Calculated properties

With r²SCAN, we obtain for Nb$_5$Ga$_6$ (No. 65) a density of 8.132 g/cm³, a mean distance to the nearest neighbour of 2.521 Å, a lattice constant a of 3.829 Å, a lattice constant b of 27.11 Å, a lattice constant c of 3.473 Å and a mean distance from the Nb site to its first shell of neighbours of 2.991 Å.
Calculations on SrHfPb$_2$O$_6$ (No. 216) with HSE06 yield a density of 8.970 g/cm³, a mean distance to the nearest neighbour of 2.229 Å, a lattice constant a of 8.315 Å and a mean distance from the Sr site to its 12 nearest neighbours of 2.940 Å.
With r²SCAN, we obtain for Ba2Ir2Al7Sn (P2/m) a density of 6.037 g/cm³, a mean distance to the nearest neighbour of 2.692 Å, a lattice constant a of 7.822 Å, a lattice constant b of 4.173 Å, a lattice constant c of 8.162 Å and a β of the conventional cell of 93.66 °.
Calculations on CaSnZn$_2$O$_4$ (No. 10) with r²SCAN yield a density of 5.957 g/cm³, a mean distance to the nearest neighbour of 2.214 Å, a lattice constant a of 5.606 Å, a lattice constant b of 3.283 Å, a lattice constant c of 5.641 Å and a β of the conventional cell of 108.3 °.
Calculations on SrIn2O4 (C2/m) with r2SCAN+D3(BJ) yield a density of 6.599 g/cm³, a mean distance to the nearest neighbour of 2.122 Å, a lattice constant a of 4.593 Å, a lattice constant b of 4.593 Å, a lattice constant c of 9.381 Å and a β of the conventional cell of 104.2 °.
Calculations on NaLa$_2$TlSe$_4$ (No. 10) with HSE06 yield a density of 5.520 g/cm³, a mean distance to the nearest neighbour of 3.071 Å, a lattice constant a of 7.615 Å, a lattice constant b of 4.393 Å, a lattice constant c of 7.813 Å and a β of the conventional cell of 109.1 °.
Calculations on BaBi$_2$Sc$_2$Se$_7$ (No. 155) with HSE06 yield a density of 3.963 g/cm³, a mean distance to the nearest neighbour of 2.623 Å, a lattice constant a of 7.174 Å, a lattice constant c of 33.78 Å and a mean distance from the Se site to its 2 nearest neighbours of 2.590 Å.
With PBEsol, we obtain for IrRhNiAg (Cmm2) a density of 13.74 g/cm³, a mean distance to the nearest neighbour of 2.520 Å, a lattice constant a of 2.713 Å, a lattice constant b of 4.556 Å, a lattice constant c of 9.028 Å and a mean distance from the Ir site to its 12 nearest neighbours of 2.733 Å.